aqueous cleavage of the Si-N bond of SiH-NH at a corner of the cage Si4(NH)6, whose other corners bear H (a cluster model of silicon nitride) by acid hydrolysis with H3O⁺, with 3 extra explicit water molecules and 1 M etchant, via an associative route by ωB97M-V/SMD//B3LYP-D4 (remark: this method missed its lab check; a structure keeps a stray imaginary mode) → electronic energy of the adduct intermediate IM2 with respect to the separated reactants -93.3 kJ/mol
aqueous cleavage of the Si-Ge bond of Si(OSiH3)3-GeH3 (a cluster model of SiGe under its native oxide) by HF, with 3 extra explicit water molecules and 1 M etchant, via an associative route by ωB97M-V/SMD//B3LYP-D4 (remark: this method missed its lab check; a structure keeps a stray imaginary mode) → electronic energy of the second intermediate (bond cleaved, new group on the central atom) relative to the separated reactants -17.3 kJ/mol